Computed values

Formula; Space group; Case; Theory; Remark; Result
β-Si3N4; P63/m; Re on Si's site, charge 0, spin 1/2, about Cs symmetry, nucleus: Si with 4 N at 1.71 to 1.75 Å, 2.98 Å from the atom with the most spin, mean of 2 alike; HSE; -; "net spin within the atom's Voronoi cell 0.003 electrons; net p-electron spin within the atom's projector augmented-wave sphere 0.001 electrons; d-projected spin magnetization within the atom's PAW sphere 0.002 electrons"
hydroxylated ZrO2(-111) of the monoclinic phase, with 4.5 bridging OH groups per nm²; -; "reaction O-Ti(OiPr)3* + H2O → O-Ti(OH)(OiPr)2* + iPrOH (co-reactant's ligand exchange; following O-H* + Ti(OiPr)4 → O-Ti(OiPr)3* + iPrOH; the grafted Ti is bonded to two O of the surface), 1.33 nm² supercell"; transition-state theory on rev-vdW-DF2//r2SCAN+rVV10; "r2SCAN+rVV10 missed its lab check on barriers; the products lie above the transition state"; "decadic logarithm of the unimolecular rate constant (s⁻¹) for reaction of the adsorbed complex at 300 °C 5.4; decadic logarithm of the unimolecular rate constant (s⁻¹) for reaction of the adsorbed complex at 400 °C 6.3"
amorphous InGaZnO_x (In/Ga/Zn molar ratio 1/3/6); -; "O atom (bonded to 1 Ga and 2 Zn; 3.94 Å from the defect) at an O vacancy holding one H (charge +1; as H on metal; the missing O was bonded to 1 Ga and 2 Zn; nearest metals Zn at 1.8 Å, Ga at 1.8 Å, Ga at 2.8 Å, Zn at 2.9 Å and Zn at 3.4 Å)"; HSE06 on r2SCAN geometries; "such values missed their lab check; a learned potential made the glass; the sign means little, as η is near 1"; C_Q(¹⁷O) -4.33 MHz
GaAl3P4; No. 215; antimony dopant on an aluminum site, alloy with ordered site occupancies; HSE; -; "d_min(Sb–P), q = +2 2.48 Å; displacement of Sb from the lattice site in charge state +2 0.00 Å; d_min(Sb–P), q = 0 2.60 Å; displacement of Sb from the lattice site in charge state 0 0.13 Å"